When an O atom (bonded to 3 Ga; 3.47 Å from the defect) at interstitial H (charge -1; as a hydroxyl; nearest metals Ga at 2.3 Å, Ga at 2.5 Å, Ga at 2.6 Å, Zn at 2.7 Å and Ga at 2.9 Å) in amorphous Ga-Zn mixed oxide with a molar Ga-to-Zn ratio of 5:1 is calculated with r²SCAN (remark: not checked against measurements; a learned potential made the glass; metals trap two of the electrons; without the cell's charged background, about 0.2 eV higher per unit of positive charge; with the core hole its sign may differ), the ΔEB(O 1s, initial state) with respect to the pristine-film O average is -0.21 eV and the initial-state O 1s core-level binding energy shift relative to the same atom in the defect-free structure is 0.02 eV.
We ran r²SCAN on an O atom (bonded to 2 In and 1 Zn; 3.97 Å from the defect) at an O vacancy holding two H (charge +2; as one H on metal and a hydroxyl; the missing O was bonded to 1 In and 2 Ga; nearest metals Ga at 1.9 Å, In at 1.9 Å, Ga at 3.1 Å, Ga at 3.2 Å and Ga at 3.6 Å) in amorphous In-Ga-Zn oxide (In:Ga:Zn = 2:3:1) (remark: not checked against measurements; a learned potential made the glass; includes a lasting rearrangement of the glass; without the cell's charged background, about 0.2 eV higher per unit of positive charge; with the core hole its sign may differ) and found that its ΔEB(O 1s, initial state) with respect to the pristine-film O average is -0.35 eV and its initial-state O 1s core-level binding energy shift relative to the same atom in the defect-free structure is -0.22 eV.
We ran r²SCAN on an O atom (bonded to 1 Ga and 2 Zn; to 2 Ga and 2 Zn without the defect; 2.06 Å from the defect) at an O vacancy holding one H (charge +1; as H on metal; the missing O was bonded to 1 Ga and 3 Zn; nearest metals Ga at 1.8 Å, Zn at 2.3 Å, Zn at 2.4 Å, Zn at 2.5 Å and Zn at 3.6 Å) in amorphous Ga-Zn mixed oxide with a molar Ga-to-Zn ratio of 1:2 (remark: not checked against measurements; a learned potential made the glass; without the cell's charged background, about 0.2 eV higher per unit of positive charge; with the core hole its sign may differ) and found that its ΔEB(O 1s, initial state) with respect to the pristine-film O average is -0.12 eV and its initial-state O 1s core-level binding energy shift relative to the same atom in the defect-free structure is -0.01 eV.
When an O atom (bonded to 1 In and 2 Zn; 1.98 Å from the defect) at interstitial H (charge -1; as a hydroxyl; nearest metals Zn at 2.4 Å, Zn at 2.5 Å, Zn at 2.8 Å, Zn at 2.8 Å and Zn at 2.8 Å) in amorphous In-Zn oxide (In:Zn = 1:1) is calculated with r²SCAN (remark: not checked against measurements; a learned potential made the glass; it may ionize in a larger cell; metals trap two of the electrons, and in HSE06 such forms are almost never as stable as charge +1; without the cell's charged background, about 0.2 eV higher per unit of positive charge; with the core hole its sign may differ), the ΔEB(O 1s, initial state) with respect to the pristine-film O average is 0.17 eV and the initial-state O 1s core-level binding energy shift relative to the same atom in the defect-free structure is 0.17 eV.
We ran r²SCAN on an O atom (bonded to 2 Ga; 3.91 Å from the defect) at an O vacancy holding one H (charge -1; as H on metal; the missing O was bonded to 1 In and 2 Ga; nearest metals Ga at 1.3 Å, Ga at 1.8 Å, In at 2.4 Å, Ga at 3.1 Å and Ga at 3.6 Å) in amorphous In-Ga mixed oxide with a molar In-to-Ga ratio of 1:5 (remark: not checked against measurements; a learned potential made the glass; the structure isn't a minimum in HSE06; it may ionize in a larger cell; metals trap two of the electrons, and in HSE06 such forms are almost never as stable as charge +1; without the cell's charged background, about 0.2 eV higher per unit of positive charge; with the core hole its sign may differ) and found that its ΔEB(O 1s, initial state) with respect to the pristine-film O average is -1.38 eV and its initial-state O 1s core-level binding energy shift relative to the same atom in the defect-free structure is 0.11 eV.
We ran r²SCAN on an O atom (bonded to 1 In and 2 Ga; 3.09 Å from the defect) at an O vacancy (charge 0; the missing O was bonded to 2 In and 1 Ga; nearest metals Zn at 1.5 Å, Ga at 1.8 Å, In at 2.2 Å, In at 2.4 Å and In at 3.7 Å) in amorphous InGaZnO_x (In/Ga/Zn molar ratio 1/2/1) (remark: not checked against measurements; a learned potential made the glass; with the core hole its sign may differ) and found that its ΔEB(O 1s, initial state) with respect to the pristine-film O average is -0.03 eV and its initial-state O 1s core-level binding energy shift relative to the same atom in the defect-free structure is 0.18 eV.
When an O atom (bonded to 3 Ga; 2.49 Å from the defect) at an O vacancy holding two H (charge 0; as two H on metals; the missing O was bonded to 2 Ga and 1 Zn; nearest metals Ga at 1.7 Å, Ga at 2.0 Å, Zn at 2.4 Å, Zn at 3.0 Å and Zn at 3.3 Å) in amorphous Ga-Zn mixed oxide with a molar Ga-to-Zn ratio of 1:1 is calculated with r²SCAN (remark: not checked against measurements; a learned potential made the glass; with the core hole its sign may differ), the ΔEB(O 1s, initial state) with respect to the pristine-film O average is -0.22 eV and the initial-state O 1s core-level binding energy shift relative to the same atom in the defect-free structure is -0.38 eV.
We ran r²SCAN on an O atom (neighbours Ga at 1.83 Å (which has 4 O), Zn at 1.91 Å (4 O), In at 2.31 Å (6 O); 2.6 Å from the defect) at interstitial H (charge -1; as H on metal; nearest metals Zn at 1.6 Å, Zn at 1.9 Å, Ga at 2.5 Å, Zn at 2.6 Å and Ga at 3.0 Å) in amorphous InGaZnO_x (In/Ga/Zn molar ratio 1/1/2) (remark: not checked against measurements; a learned potential made the glass; usually not the lowest form at this charge; without the cell's charged background, about 0.2 eV higher per unit of positive charge; with the core hole its sign may differ) and found that its ΔEB(O 1s, initial state) with respect to the pristine-film O average is -0.77 eV and its initial-state O 1s core-level binding energy shift relative to the same atom in the defect-free structure is -0.50 eV.
When an O atom (bonded to 2 Ga and 1 Zn; 3.78 Å from the defect) at an O vacancy with one H 2.6 Å away (charge -1; as H on metal; the missing O was bonded to 3 Ga; the metals nearest to the vacant site are Ga at 1.4 Å, Ga at 1.6 Å, Ga at 2.2 Å, Ga at 3.4 Å and Zn at 3.4 Å) in amorphous Ga-Zn oxide (Ga:Zn = 2:1) is calculated with r²SCAN (remark: not checked against measurements; a learned potential made the glass; metals trap two of the electrons; without the cell's charged background, about 0.2 eV higher per unit of positive charge; with the core hole its sign may differ), the ΔEB(O 1s, initial state) with respect to the pristine-film O average is -0.37 eV and the initial-state O 1s core-level binding energy shift relative to the same atom in the defect-free structure is -0.04 eV.
We ran r²SCAN on an O atom (bonded to 3 In and 1 Ga; 3.70 Å from the defect) at an O vacancy holding one H (charge -1; as H on metal; the missing O was bonded to 3 In and 1 Zn; nearest metals In at 1.9 Å, Zn at 2.2 Å, In at 2.3 Å, In at 2.5 Å and Ga at 3.2 Å) in amorphous InGaZnO_x (In/Ga/Zn molar ratio 4/1/1) (remark: not checked against measurements; a learned potential made the glass; it may ionize in a larger cell; metals trap two of the electrons, and in HSE06 such forms are almost never as stable as charge +1; without the cell's charged background, about 0.2 eV higher per unit of positive charge; with the core hole its sign may differ) and found that its ΔEB(O 1s, initial state) with respect to the pristine-film O average is 0.20 eV and its initial-state O 1s core-level binding energy shift relative to the same atom in the defect-free structure is -0.22 eV.
When an O atom (bonded to 1 In, 1 Ga and 1 Zn; 2.71 Å from the defect) at an O vacancy holding two H (charge +2; as one H on metal and a hydroxyl; the missing O was bonded to 3 In and 1 Zn; nearest metals In at 2.2 Å, In at 2.4 Å, Zn at 2.5 Å, In at 3.1 Å and In at 3.2 Å) in amorphous InGaZnO_x (In/Ga/Zn molar ratio 1/3/6) is calculated with r²SCAN (remark: not checked against measurements; a learned potential made the glass; without the cell's charged background, about 0.2 eV higher per unit of positive charge; with the core hole its sign may differ), the ΔEB(O 1s, initial state) with respect to the pristine-film O average is -0.06 eV and the initial-state O 1s core-level binding energy shift relative to the same atom in the defect-free structure is 0.32 eV.
We ran r²SCAN on an O atom (bonded to 3 In and 1 Ga; 3.14 Å from the defect) at interstitial H (charge +1; as a hydroxyl; nearest metals Zn at 2.3 Å, In at 2.4 Å, In at 2.6 Å, In at 2.7 Å and In at 3.5 Å) in amorphous InGaZnO_x (In/Ga/Zn molar ratio 3/2/1) (remark: not checked against measurements; a learned potential made the glass; without the cell's charged background, about 0.2 eV higher per unit of positive charge; with the core hole its sign may differ) and found that its ΔEB(O 1s, initial state) with respect to the pristine-film O average is 0.53 eV and its initial-state O 1s core-level binding energy shift relative to the same atom in the defect-free structure is 0.12 eV.
When an O atom (neighbours Ga at 1.93 Å (which has 3 O), Ga at 1.93 Å (6 O), In at 2.19 Å (6 O); 3.29 Å from the defect) at an O vacancy with one H 3.2 Å away (charge -1; as H on metal; the missing O was bonded to 3 In and 1 Ga; the metals nearest to the vacant site are Ga at 1.7 Å, In at 1.8 Å, In at 2.5 Å, Ga at 3.6 Å and Ga at 3.7 Å) in amorphous In-Ga mixed oxide with a molar In-to-Ga ratio of 1:1 is calculated with r²SCAN (remark: not checked against measurements; a learned potential made the glass; metals trap two of the electrons, and in HSE06 such forms are almost never as stable as charge +1; without the cell's charged background, about 0.2 eV higher per unit of positive charge; with the core hole its sign may differ), the ΔEB(O 1s, initial state) with respect to the pristine-film O average is -0.46 eV and the initial-state O 1s core-level binding energy shift relative to the same atom in the defect-free structure is -0.45 eV.
We ran r²SCAN on an O atom (bonded to 3 Ga; 3.68 Å from the defect) at interstitial H (charge -1; as H on metal; nearest metals Ga at 1.6 Å, Ga at 2.5 Å, Ga at 3.0 Å, Ga at 3.2 Å and Ga at 3.3 Å) in amorphous Ga₂O₃ (remark: not checked against measurements; a learned potential made the glass; usually not the lowest form at this charge; includes a lasting rearrangement of the glass; without the cell's charged background, about 0.2 eV higher per unit of positive charge; with the core hole its sign may differ) and found that its ΔEB(O 1s, initial state) with respect to the pristine-film O average is 0.20 eV and its initial-state O 1s core-level binding energy shift relative to the same atom in the defect-free structure is 0.12 eV.
We ran r²SCAN on an O atom (neighbours Zn at 1.96 Å (which has 4 O), In at 2.15 Å (5 O), In at 2.27 Å (6 O), In at 2.33 Å (6 O); 2.14 Å from the defect) at an O vacancy (charge +2; the missing O was bonded to 2 In and 2 Zn; nearest metals Zn at 2.2 Å, In at 2.3 Å, In at 2.5 Å, Zn at 2.5 Å and In at 3.4 Å) in amorphous InGaZnO_x (In/Ga/Zn molar ratio 10/1/1) (remark: not checked against measurements; a learned potential made the glass; without the cell's charged background, about 0.2 eV higher per unit of positive charge; with the core hole its sign may differ) and found that its ΔEB(O 1s, initial state) with respect to the pristine-film O average is 0.08 eV and its initial-state O 1s core-level binding energy shift relative to the same atom in the defect-free structure is 0.40 eV.
When an O atom (bonded to 4 In; 3.35 Å from the defect) at interstitial H (charge -1; as a hydroxyl; nearest metals In at 2.3 Å, In at 2.7 Å, In at 2.7 Å, In at 2.8 Å and In at 3.1 Å) in amorphous In2O3 is calculated with r²SCAN (remark: not checked against measurements; a learned potential made the glass; it may ionize in a larger cell; metals trap two of the electrons, and in HSE06 such forms are almost never as stable as charge +1; includes a lasting rearrangement of the glass; without the cell's charged background, about 0.2 eV higher per unit of positive charge; with the core hole its sign may differ), the ΔEB(O 1s, initial state) with respect to the pristine-film O average is 0.13 eV and the initial-state O 1s core-level binding energy shift relative to the same atom in the defect-free structure is -0.09 eV.
When an O atom (bonded to 2 Ga and 1 Zn; 3.98 Å from the defect) at an O vacancy holding one H (charge -1; as H on metal; the missing O was bonded to 2 In and 2 Zn; nearest metals Zn at 1.8 Å, Zn at 2.0 Å, In at 2.1 Å, In at 2.6 Å and Zn at 3.8 Å) in amorphous InGaZnO4 is calculated with r²SCAN (remark: not checked against measurements; a learned potential made the glass; it may ionize in a larger cell; metals trap two of the electrons, and in HSE06 such forms are almost never as stable as charge +1; without the cell's charged background, about 0.2 eV higher per unit of positive charge; with the core hole its sign may differ), the ΔEB(O 1s, initial state) with respect to the pristine-film O average is 0.18 eV and the initial-state O 1s core-level binding energy shift relative to the same atom in the defect-free structure is 0.08 eV.
We ran r²SCAN on an O atom (bonded to 3 Ga; 3.33 Å from the defect) at interstitial H (charge -1; as H on metal; nearest metals Ga at 1.6 Å, Ga at 1.8 Å, Zn at 2.8 Å, Ga at 3.1 Å and In at 3.2 Å) in amorphous InGaZnO_x (In/Ga/Zn molar ratio 1/4/1) (remark: not checked against measurements; a learned potential made the glass; usually not the lowest form at this charge; without the cell's charged background, about 0.2 eV higher per unit of positive charge; with the core hole its sign may differ) and found that its ΔEB(O 1s, initial state) with respect to the pristine-film O average is 0.53 eV and its initial-state O 1s core-level binding energy shift relative to the same atom in the defect-free structure is -0.04 eV.
When an O atom (bonded to 3 In; to 4 In without the defect; 2.45 Å from the defect) at interstitial H (charge +1; as a hydroxyl; nearest metals In at 2.6 Å, In at 2.6 Å, In at 2.6 Å, Ga at 2.7 Å and In at 2.8 Å) in amorphous In-Ga-Zn oxide (In:Ga:Zn = 3:1:1) is calculated with r²SCAN (remark: not checked against measurements; a learned potential made the glass; includes a lasting rearrangement of the glass; without the cell's charged background, about 0.2 eV higher per unit of positive charge; with the core hole its sign may differ), the ΔEB(O 1s, initial state) with respect to the pristine-film O average is 0.03 eV and the initial-state O 1s core-level binding energy shift relative to the same atom in the defect-free structure is -0.38 eV.
We ran r²SCAN on an O atom (bonded to 1 In and 2 Ga; 3.63 Å from the defect) at an O vacancy (charge +2; the missing O was bonded to 1 In, 2 Ga and 1 Zn; nearest metals In at 2.0 Å, Ga at 2.3 Å, Zn at 2.4 Å, Ga at 2.4 Å and In at 2.7 Å) in amorphous InGaZnO_x (In/Ga/Zn molar ratio 1/3/2) (remark: not checked against measurements; a learned potential made the glass; includes a lasting rearrangement of the glass; without the cell's charged background, about 0.2 eV higher per unit of positive charge; with the core hole its sign may differ) and found that its ΔEB(O 1s, initial state) with respect to the pristine-film O average is -0.07 eV and its initial-state O 1s core-level binding energy shift relative to the same atom in the defect-free structure is -0.07 eV.
We ran r²SCAN on an O atom (bonded to 2 In and 2 Zn; 3.15 Å from the defect) at interstitial H (charge -1; as H on metal; nearest metals Zn at 1.6 Å, In at 1.9 Å, Zn at 2.2 Å, Zn at 3.1 Å and In at 3.2 Å) in amorphous In-Zn mixed oxide with a molar In-to-Zn ratio of 1:5 (remark: not checked against measurements; a learned potential made the glass; usually not the lowest form at this charge; includes a lasting rearrangement of the glass; without the cell's charged background, about 0.2 eV higher per unit of positive charge; with the core hole its sign may differ) and found that its ΔEB(O 1s, initial state) with respect to the pristine-film O average is 0.18 eV and its initial-state O 1s core-level binding energy shift relative to the same atom in the defect-free structure is 0.14 eV.
We ran r²SCAN on an O atom (neighbours Ga at 1.88 Å (which has 4 O), Zn at 1.95 Å (4 O), Zn at 1.99 Å (4 O), Zn at 2.24 Å (5 O); 2.49 Å from the defect) at an O vacancy with one H 2.4 Å away (charge -1; as H on metal; the missing O was bonded to 4 Zn; the metals nearest to the vacant site are Zn at 1.6 Å, Zn at 1.6 Å, Zn at 1.8 Å, Zn at 2.3 Å and Zn at 3.2 Å) in amorphous Ga-Zn oxide (Ga:Zn = 1:5) (remark: not checked against measurements; a learned potential made the glass; the structure isn't a minimum in HSE06; it may ionize in a larger cell; metals trap two of the electrons, and in HSE06 such forms are almost never as stable as charge +1; without the cell's charged background, about 0.2 eV higher per unit of positive charge; with the core hole its sign may differ) and found that its ΔEB(O 1s, initial state) with respect to the pristine-film O average is 0.27 eV and its initial-state O 1s core-level binding energy shift relative to the same atom in the defect-free structure is -0.38 eV.
When an O atom (bonded to 2 In, 1 Ga and 1 Zn; 2.54 Å from the defect) at an O vacancy holding one H (charge +1; as H on metal; the missing O was bonded to 3 In and 1 Ga; nearest metals Ga at 1.7 Å, In at 2.4 Å, In at 2.4 Å, In at 2.8 Å and Zn at 3.5 Å) in amorphous InGaZnO_x (In/Ga/Zn molar ratio 5/1/6) is calculated with r²SCAN (remark: not checked against measurements; a learned potential made the glass; without the cell's charged background, about 0.2 eV higher per unit of positive charge; with the core hole its sign may differ), the ΔEB(O 1s, initial state) with respect to the pristine-film O average is 0.12 eV and the initial-state O 1s core-level binding energy shift relative to the same atom in the defect-free structure is 0.15 eV.
We ran r²SCAN on an O atom (bonded to 2 In and 2 Zn; to 2 In and 3 Zn without the defect; 3.72 Å from the defect) at interstitial H (charge -1; as a hydroxyl; nearest metals In at 2.4 Å, In at 2.6 Å, Zn at 2.7 Å, Zn at 2.7 Å and In at 2.8 Å) in amorphous In-Zn mixed oxide with a molar In-to-Zn ratio of 2:1 (remark: not checked against measurements; a learned potential made the glass; it may ionize in a larger cell; metals trap two of the electrons, and in HSE06 such forms are almost never as stable as charge +1; without the cell's charged background, about 0.2 eV higher per unit of positive charge; with the core hole its sign may differ) and found that its ΔEB(O 1s, initial state) with respect to the pristine-film O average is 0.50 eV and its initial-state O 1s core-level binding energy shift relative to the same atom in the defect-free structure is 0.61 eV.
We ran r²SCAN on an O vacancy holding two H (charge +2) in amorphous In-Ga mixed oxide with a molar In-to-Ga ratio of 1:2 (remark: not checked against measurements; a learned potential made the glass; without the cell's charged background, about 0.2 eV higher per unit of positive charge; with the core hole its sign may differ; some sites aren't minima in HSE06; some sites include a lasting rearrangement of the glass) and found that its initial-state O 1s binding energy shift (averaged over non-hydroxyl O within 4 Å of the defect, relative to the same atoms in the defect-free structure, mean of 8 sites) is 0.15 eV, its initial-state O 1s BE shift (avg. over non-OH O within 4 Å of the defect vs. same atoms without it, min. of 8 sites) is 0.07 eV and its initial-state ΔEB(O 1s) (mean for non-hydroxyl O within 4 Å of the defect, referenced to the same atoms in the defect-free cell, highest of 8 sites) is 0.25 eV.
We ran r²SCAN on an O atom (bonded to 3 In and 1 Ga; 3.74 Å from the defect) at an O vacancy holding one H (charge -1; as H on metal; the missing O was bonded to 2 In and 1 Ga; nearest metals Ga at 1.5 Å, In at 2.0 Å, In at 2.6 Å, In at 3.2 Å and Ga at 3.2 Å) in amorphous In-Ga mixed oxide with a molar In-to-Ga ratio of 2:1 (remark: not checked against measurements; a learned potential made the glass; it may ionize in a larger cell; metals trap two of the electrons, and in HSE06 such forms are almost never as stable as charge +1; without the cell's charged background, about 0.2 eV higher per unit of positive charge; with the core hole its sign may differ) and found that its ΔEB(O 1s, initial state) with respect to the pristine-film O average is -0.34 eV and its initial-state O 1s core-level binding energy shift relative to the same atom in the defect-free structure is -0.19 eV.
We ran r²SCAN on an O atom (bonded to 2 In and 1 Ga; 3.80 Å from the defect) at an O vacancy holding one H (charge -1; as H on metal; the missing O was bonded to 1 In and 3 Zn; nearest metals Zn at 1.7 Å, Zn at 1.9 Å, In at 2.0 Å, Zn at 2.1 Å and Zn at 3.3 Å) in amorphous In-Ga-Zn oxide (In:Ga:Zn = 3:1:2) (remark: not checked against measurements; a learned potential made the glass; it may ionize in a larger cell; metals trap two of the electrons, and in HSE06 such forms are almost never as stable as charge +1; without the cell's charged background, about 0.2 eV higher per unit of positive charge; with the core hole its sign may differ) and found that its ΔEB(O 1s, initial state) with respect to the pristine-film O average is 0.00 eV and its initial-state O 1s core-level binding energy shift relative to the same atom in the defect-free structure is 0.06 eV.
When an O atom (bonded to 3 In; 3.71 Å from the defect) at an O vacancy holding one H (charge -1; as H on metal; the missing O was bonded to 3 In; nearest metals In at 1.7 Å, In at 1.9 Å, In at 2.3 Å, Zn at 3.0 Å and In at 3.8 Å) in amorphous In-Zn mixed oxide with a molar In-to-Zn ratio of 5:1 is calculated with r²SCAN (remark: not checked against measurements; a learned potential made the glass; it may ionize in a larger cell; metals trap two of the electrons, and in HSE06 such forms are almost never as stable as charge +1; without the cell's charged background, about 0.2 eV higher per unit of positive charge; with the core hole its sign may differ), the ΔEB(O 1s, initial state) with respect to the pristine-film O average is -0.14 eV and the initial-state O 1s core-level binding energy shift relative to the same atom in the defect-free structure is -0.31 eV.
We ran r²SCAN on an O atom (bonded to 2 In and 2 Zn; 3.40 Å from the defect) at interstitial H (charge +1; as a hydroxyl; nearest metals Zn at 2.6 Å, In at 2.6 Å, In at 2.7 Å, In at 2.7 Å and In at 2.8 Å) in amorphous InGaZnO_x (In/Ga/Zn molar ratio 5/1/3) (remark: not checked against measurements; a learned potential made the glass; without the cell's charged background, about 0.2 eV higher per unit of positive charge; with the core hole its sign may differ) and found that its ΔEB(O 1s, initial state) with respect to the pristine-film O average is 0.67 eV and its initial-state O 1s core-level binding energy shift relative to the same atom in the defect-free structure is 0.05 eV.
We ran r²SCAN on an O atom (bonded to 1 In and 2 Ga; 3.85 Å from the defect) at interstitial H (charge +1; as a hydroxyl; nearest metals Zn at 2.4 Å, In at 2.7 Å, In at 2.7 Å, In at 2.8 Å and Zn at 2.9 Å) in amorphous InGaZnO_x (In/Ga/Zn molar ratio 2/1/2) (remark: not checked against measurements; a learned potential made the glass; without the cell's charged background, about 0.2 eV higher per unit of positive charge; with the core hole its sign may differ) and found that its ΔEB(O 1s, initial state) with respect to the pristine-film O average is 0.06 eV and its initial-state O 1s core-level binding energy shift relative to the same atom in the defect-free structure is -0.06 eV.
When the model's only O atom bonded to two Hf and two Zn in the amorphous HfO2 in a stack of a-HfO₂-coated a-InGaZnO₄ is calculated with PBEsol on HSE06 geometries (remark: atoms' shifts narrowly missed their lab check; one small model of the interface), the O 1s initial-state CLS with respect to the average line position in the a-HfO₂ interior is 0.52 eV.
When an O atom (neighbours Ga at 1.79 Å (which has 4 O), In at 2.09 Å (6 O), In at 2.17 Å (5 O); 2.4 Å from the defect) at interstitial H (charge -1; as H on metal; nearest metals In at 1.7 Å, In at 2.1 Å, In at 2.9 Å, Ga at 3.0 Å and In at 3.6 Å) in amorphous In-Ga oxide (In:Ga = 3:1) is calculated with r²SCAN (remark: not checked against measurements; a learned potential made the glass; usually not the lowest form at this charge; includes a lasting rearrangement of the glass; without the cell's charged background, about 0.2 eV higher per unit of positive charge; with the core hole its sign may differ), the ΔEB(O 1s, initial state) with respect to the pristine-film O average is 0.00 eV and the initial-state O 1s core-level binding energy shift relative to the same atom in the defect-free structure is 0.42 eV.